DFT results

rhombohedral AsBGaP in R3m, +2.4% biaxial strain in (0001), no Poisson relaxation | optB88-vdW | energy relative to the unstrained cell: 13.43 meV/atom | mean in-plane stress, positive in tension: 4.760 GPa